* W₂Mn₃Si [P6₃/mmc], uniaxial [0001] strain of -1.2%: SCAN magnetic moment per atom 0.81 μB/atom
* CoAl [P213]: DFT (r2SCAN) (remark: doubtful) magnetic moment per atom 0.31 μB/atom